Calculated properties

formula & symmetry & system & functional & remark & result \\
\hline
amorphous SiO2 at a free-OH density of 1.4 nm⁻² & - & ligand transfer O* + SOF2 → O-SOF* + F*, which hands F to a top Si atom (originally bonded to 4 O), 1.45 nm² surface cell & transition-state theory on r²SCAN+rVV10 & not checked against measurements; one patch of a glass that a learned potential made; the site is in a strained three-membered ring; the surface is metastable, as it has a lower form & log10 of the rate per vacant site in s⁻¹ for barrier crossing from the gas phase, 1 Torr and 150 °C -9.5; log10 of the rate per vacant site in s⁻¹ for barrier crossing from the gas phase, 1 Torr and 250 °C -7.6; log10 of the rate per vacant site in s⁻¹ for barrier crossing from the gas phase, 1 Torr and 350 °C -6.2; log10 of the rate constant (s⁻¹) from the adsorbed state at 150 °C -3.3; log10 of the rate constant (s⁻¹) from the adsorbed state at 250 °C -0.4; log10 of the rate constant (s⁻¹) from the adsorbed state at 350 °C 1.5 \\
H interstitial in amorphous In-W-O (In:W = 14:1) & - & 156-atom model no. 1, EF = E_CBM, chemical potential from ½H2 & DD-PBE0 & a learned potential made the glass; not checked against measurements; includes a lasting rearrangement of the glass & E_form at the most stable site (OH beside 2 trapped e⁻, q = -1) 0.10 eV \\
amorphous Ga-Zn oxide (Ga:Zn = 1:1) & - & Ga atom (bonded to 4 O; 3.80 Å from the defect) at interstitial H (charge -1; as a hydroxyl; nearest metals Zn at 2.4 Å, Zn at 2.5 Å, Ga at 2.6 Å, Ga at 2.7 Å and Zn at 2.7 Å) & LAK on r²SCAN geometries & such values missed their lab check; a learned potential made the glass; metals trap two of the electrons; includes a lasting rearrangement of the glass; the sign means little, as η is near 1 & ⁷¹Ga quadrupolar coupling constant C_Q -17.4 MHz \\
dissociation of adsorbed SiF2I2 into adsorbed SiFI2 and F on Ni/Si-terminated NiSi(010) (b < a < c setting) & - & - & optB88-vdW//rev-vdW-DF2 & the same calculation in rev-vdW-DF2 missed its lab check; the path may rise further; only an estimate, as no saddle converged & transition-state energy relative to the adsorbed reactant 0.19 eV; transition-state energy referenced to the vapor-phase reactant -0.48 eV \\
aminated m-HfO2(001) with 3.8 bridging NH2/nm² and 3.8 bridging OH/nm² & - & surface Hf atom (bonded to 5 O, and to 2 O of the adsorbate; 1.3 Å below the adsorbate-free surface's top heavy atom) beside reacted CO2 (turned into CH2NO2 (with NH2 from the slab, on Hf)), adsorbed at a surface density of 0.95 × 10¹⁴ per cm² & r²SCAN on r²SCAN+rVV10 geometries & the surface is metastable, as it has a lower form; other products may be lower & atoms-in-molecules (AIM) charge on Hf in the ground state 2.62 e; QTAIM charge of Hf in the presence of the core hole, including the hole's charge 2.76 e \\
BN in the cubic F-43m structure with 6.25% of the N atoms replaced by Se (5.3×10²¹ cm⁻³) & - & neutral dopants in a periodic supercell, undoped r2SCAN lattice parameters, without SOC & DFT-r2SCAN & not checked against measurements & change in energy with doping of the lowest level arising from valence band edge splitting -1.368 eV; weight of the lowest split VBM level in the spectral function 14 %; dopant-induced energy shift of the second-lowest-lying state split from the valence-band edge 0.313 eV; share of the valence-band-edge spectral weight in the second-lowest split level 82 % \\
InCl3···PH3 precursor complex on the gas-phase protolysis pathway to In(PH2)Cl2 + HCl & - & S = 0 & ωB97X-D3(BJ) & - & molar entropy at 298 K and 1 bar referenced to the isolated reactants -132.6 J/(mol K); Hirshfeld fragment charge (first reactant) -0.34 e \\
Ruddlesden-Popper Sr4Zr3O10 & - & (001) film at 0% biaxial strain, space group P21/c, the ideal Ruddlesden-Popper cell's axes a ≤ b, single domain at 0 K and fixed strain & r²SCAN+rVV10 with PBEsol's Born charges and ε∞ & not checked against measurements; the Ruddlesden-Popper cell can't hold tilts that may lower it & directionally averaged static relative permittivity εr 28.7; out-of-plane static dielectric constant 21.0; a-axis static dielectric constant 32.6; static dielectric tensor component εbb 32.6; static dielectric constant along c 21.0 \\
clean (111) surface of Al & - & reaction B2H6 → H* + B2H5* (dissociative adsorption), 1.10 nm² surface cell & RPBE//r²SCAN+rVV10 & not checked against measurements & adsorption energy before reaction (negative if bound) 0.11 eV; product energy referenced to the separated reactants 1.07 eV \\
amorphous In-Ga-Zn oxide (In:Ga:Zn = 3:1:2) & - & O atom (bonded to 2 In and 2 Zn; 3.49 Å from the defect) at an O vacancy (charge +2; the missing O was bonded to 3 In; nearest metals In at 2.5 Å, In at 2.6 Å, In at 3.0 Å, Zn at 3.2 Å and Zn at 3.4 Å) & HSE06 on r²SCAN geometries & such values missed their lab check; a learned potential made the glass & NQCC C_Q for ¹⁷O 2.12 MHz \\
atomic N adsorbed on bare rutile GeO2(110) & - & adsorbate surface density 0.93 × 10¹⁸ m⁻² & r²SCAN+rVV10 & - & E_def,surf 2.11 eV; ΔE_int of the deformed adsorbate and slab -3.22 eV; dispersion component of the adsorption energy from the nonlocal correlation functional -0.13 eV; change in zero-point energy upon adsorption 0.08 eV; maximum harmonic frequency of the adsorbate 807 cm⁻¹ \\
H2O2 adsorbed on W(110), with half a layer of O in threefold hollows (2×1) & - & coverage 0.88 per nm², intact & r²SCAN+rVV10 & at best metastable, as a reacted form is lower in r2SCAN+rVV10 & Bader charge on the adsorbate (net, positive for electron loss) 0.03 e; adsorbate-induced work-function shift, Δφ -0.73 eV \\
interstitial H near the interface of HfO2/SiO2 on Si0.5Ge0.5(001) strained to Si & - & 0.6 Å into the amorphous SiO2 from interface 1, the upper (001) face of Si0.5Ge0.5 against SiO2, bonded to 1 Ge + 1 Si at charge +1, bonded to 1 Si at charge -1, Fermi level at the VBM of Si0.5Ge0.5, against H2 molecules & DFT-r2SCAN & one site in one model; its depth differs with its charge; not checked against measurements & formation energy (q = +1) 1.08 eV \\
Al/Ru-terminated RuAl(110) slab with Sc substituted for one of its top-layer Ru atoms & - & - & RPBE on rescaled rev-vdW-DF2 geometries & the same calculation in rev-vdW-DF2 missed its lab check on pure metals & E_sub (Sc replacing Ru, solid Sc and Ru as references) -0.97 eV; ΔE_seg (this site minus the equivalent site at 4.2 Å depth) -1.35 eV \\
cubic iridium & Fm-3m & free-standing (110) slab, 3.95 nm thick,, 29-layer slab & DFT-r2SCAN & not checked against measurements & energy per atom relative to the bulk crystal at 0 K 0.141 eV per atom; energy relative to bulk, normalised to the nominal surface area (T = 0 K) 3.12 J m-2 \\
HfO2:(La,Ta) in the polar Pca2₁ phase, on 6.25% and 6.25% of cation sites respectively & - & 0% biaxially strained (001) film, disorder represented by a single Hf28La2Ta2O64 SQS, concerted polarization flip along the tetragonal pathway & DFT (LDA) & not checked against measurements; the tetragonal structure is distorted & barrier height for polarization switching 52.6 meV per formula unit; E_reversed − E_initial (dopants fixed in place) -6.2 meV per formula unit; half of the polarisation reversal 2P_s along the c-axis 54.2 μC/cm² \\
one C atom on free-standing pristine monolayer 1H-WS2 & - & - & r²SCAN+rVV10 & r2SCAN+rVV10 missed the one such barrier measured; the top is a crossing of two spin states, not a saddle; a lower state that displaces an atom of the sheet isn't counted & energy barrier for crossing the sheet from the most stable site 1.82 eV \\
gaseous PdCl2(tmeda)⁺ & - & doublet, cation of: dichloro(tetramethylethylenediamine)palladium & ωB97X-D3(BJ) & - & r(Pd-Cl) (center to ligand) 2.301 Å; r(Pd-N) (center to ligand) 2.049 Å; θ_Cl-Pd-Cl 67 degrees; smallest Cl–Pd–N bond angle 103 degrees; widest angle at palladium between Pd–Cl and Pd–N bonds 170 degrees; θ_N-Pd-N 86 degrees \\
O vacancy near the interface of SiO2 on Si3N4 (model 2) & - & interface 1, depth 0.6 Å into a-SiO2, 2 silicon neighbors & HISS & one site in one model; shallow levels aren't counted & stable defect charge at EF − EV = 0, with EV that of a-Si3N4 2 e; charge state of lowest formation energy at the conduction band minimum of amorphous Si3N4 -1 e \\
cubic BN (F-43m) with Zn on 3.12% of the B sites (2.7×10²¹ cm⁻³) & - & periodic array of neutral dopants, at the undoped r2SCAN lattice, no spin-orbit coupling & HSE06 on r²SCAN geometries & not checked against measurements; unreliable, as the coarse k-mesh may polarize the carriers falsely; its carriers are neither clearly free nor bound & net magnetic moment per dopant 1 μB; spin magnetic moment at the Zn site 0.11 μB; magnetic moment on the neighbours of Zn 0.41 μB \\
one added water molecule, intact or split into two hydroxyls, in amorphous In-Ga oxide (In:Ga = 2:1) & - & charge 0, as two hydroxyls, with O bonded to Ga at 2.05 Å, In at 2.15 Å, In at 2.35 Å, and O bonded to Ga at 2.10 Å, In at 2.13 Å, In at 2.23 Å & DFT-r2SCAN & a learned potential made the glass & harmonic frequency of the defect's highest localized mode with the host clamped 3279 cm⁻¹; mean atoms-in-molecules (AIM) charge of that oxygen -1.30 e \\
amorphous 5:1:3 indium-gallium-zinc oxide & - & In atom (neighbours O at 2.03, 2.12, 2.20, 2.22 and 2.25 Å; nearest metal Zn at 3.14 Å; 2.03 Å from the defect) at an O vacancy with one H 2.4 Å away (charge 0; as H on metal; the missing O was bonded to 2 In, 1 Ga and 1 Zn; the metals nearest to the vacant site are In at 2.0 Å, In at 2.0 Å, In at 2.6 Å, In at 3.3 Å and Ga at 3.5 Å) & LAK on r²SCAN geometries & a learned potential made the glass; the structure isn't a minimum in HSE06; it may ionize in a larger cell; this form is never the stable one in HSE06 & s-projected atomic spin population (PAW sphere) 0.032 electrons; np↑ − np↓ within the atomic PAW sphere 0.028 electrons; atomic d spin population ρd within the PAW radius 0.009 electrons \\
amorphous In-Ga-O with In:Ga = 1:5 & - & Ga atom (bonded to 4 O; to 5 O without the defect; 3.94 Å from the defect) at interstitial H (charge -1; as a hydroxyl; nearest metals Ga at 2.6 Å, In at 2.7 Å, Ga at 2.8 Å, Ga at 2.9 Å and Ga at 3.2 Å) & DFT-r2SCAN & not checked against measurements; a learned potential made the glass; metals trap two of the electrons, and in HSE06 such forms are almost never as stable as charge +1; includes a lasting rearrangement of the glass; without the cell's charged background, about 0.2 eV higher per unit of positive charge; with the core hole its sign may differ & ΔEB(Ga 1s, initial state) with respect to the pristine-film Ga average 0.56 eV; initial-state ΔBE(Ga 1s) vs. the same atom without the defect 0.40 eV \\
adsorbate-free amorphous InGaZnO4 & - & one impact of a neutral 15 eV Ar atom, incident along the normal, aimed at a point 0.1 Å from the middle of the widest gap between the top atoms, trajectory axis 1.13 Å from O sitting 1.8 Å below the top and 1.83 Å from Zn sitting 2.4 Å below the top, slab temperature 0 K & r²SCAN+rVV10 on r²SCAN geometries & not checked against measurements; one trajectory, not a mean; a learned potential made the glass & residual energy change ΔE (relaxed slab and departed species at rest minus unperturbed slab and free projectile) 1.74 eV \\
cubic ordered In0.25Al0.75P & P-43m & Cu dopant on an Al site (CuAl), chemically ordered alloy & DD-RSH-CAM & - & shortest Cu–P separation, defect charge 0 2.34 Å; off-centre displacement of the Cu atom at charge 0 0.09 Å; shortest Cu–P separation, defect charge -1 2.40 Å; off-centre displacement of the Cu atom at charge -1 0.01 Å; shortest Cu–P separation, defect charge -2 2.37 Å; off-centre displacement of the Cu atom at charge -2 0.01 Å \\
zinc blende Al0.75Sc0.25N with C on 4.17% of the anion sites and O on 4.17% of the anion sites & - & fully relaxed, single Al36Sc12C2N44O2 SQS & DFT (LDA) & not checked against measurements & energy relative to the wurtzite phase 112.8 meV per formula unit \\
aluminium nitride & - & Ag dopant on an Al site (AgAl), charge +1, spin 3/2, about C3v symmetry, nucleus: Al with 4 N at 1.87 to 1.89 Å, 3.17 Å from the atom with the most spin, mean of 6 alike & PBEsol on HSE06 geometries & the isotropic part lacks core polarization & a_iso(²⁷Al) -3.44 MHz; ²⁷Al anisotropic hyperfine constant b (A∥ = a + 2b) 0.53 MHz \\
hexagonal pentatitanium trisilicide & P63/mcm & interstitial He (He_i) diffusion & DFT-r2SCAN & not checked against measurements & diffusion barrier along [001] without ZPE correction 0.37 eV; Em along [001] (with ZPE) 0.31 eV \\
gas-phase reaction SiHCl3 + HBr → SiBrCl3 + H2 & - & - & ωB97X-D3(BJ) & - & Si–H bond distance (reacting bond, first reactant) 1.47 Å; Mayer bond order of the reacting Si-H bond in the first reactant 0.94; Hirshfeld partial charge on the Si atom of the first reactant 0.35 e; R_H–Br (reacting bond in reactant 2) 1.42 Å; Mayer bond order of the reacting H-Br bond in the second reactant 0.99 \\
HfZrO4 & Pc & C on O's site, on the O site with 2 Hf + 2 Zr neighbours at a mean 2.19 Å, net spin 0 μB at charge +2 and 1 μB at charge +1, in a metastable form at charge +2 & DFT-HSE06 & one charge is never the lowest (negative U); the host also self-traps holes; such energies were too low in their lab check & vertical emission energy for radiative hole capture at charge state +1 1.41 eV; vertical absorption energy for exciting a valence band electron to the defect at charge +2 4.12 eV \\
elementary step MoO2F2* → MoOF2* + O* on NH-covered Mo(110) with 10.7 preadsorbed NH per nm² & - & surface cell area 1.12 nm² & harmonic transition-state theory on rev-vdW-DF2 & this method missed its lab check on clean surfaces' barriers; the layer rearranges into a higher form than its reference, and a lower one may exist; the barrier may be too high, as the path starts above the reactants' lowest state; the saddle has no imaginary mode on a rigid slab; the saddle is mainly another motion than the bond's breaking; may be too fast, as any rise to the separated fragments isn't counted & log10(k1/s⁻¹), forward step, T = 200 °C 4.4; log10(k1/s⁻¹), forward step, T = 300 °C 5.8; log10(k1/s⁻¹), forward step, T = 400 °C 6.8 \\
gaseous c-C4H6F2 & - & name: 1,1-difluorocyclobutane & G0W0@ωB97X-D3(BJ)//ωB97X-D3(BJ) & - & binding energy of occupied level 7, counted from the highest, with levels of like energy grouped 15.7 eV; binding energy of occupied level 8, counted from the highest, with levels of like energy grouped 16.5 eV; binding energy of occupied level 9, counted from the highest, with levels of like energy grouped 17.3 eV; binding energy of occupied level 10, counted from the highest, with levels of like energy grouped 17.9 eV; binding energy of occupied level 11, counted from the highest, with levels of like energy grouped 18.8 eV; binding energy of occupied level 12, counted from the highest, with levels of like energy grouped 19.9 eV \\